DFT results

When HCOOH* → HCOO* + H* on EtCp-precovered Ir(211) (1.6 EtCp/nm²) (supercell area of 1.82 nm²) is calculated with harmonic transition-state theory on r²SCAN+rVV10//rev-vdW-DF2 (remark: the same calculation in rev-vdW-DF2 missed its lab check on clean surfaces' barriers), the 200 °C forward rate constant, log10(k/s⁻¹) is 13.0, the 300 °C forward rate constant, log10(k/s⁻¹) is 13.0, the 400 °C forward rate constant, log10(k/s⁻¹) is 13.1 and the log10 of the site-normalized backward rate constant in s⁻¹ at unit coverages, 300 °C is 0.8.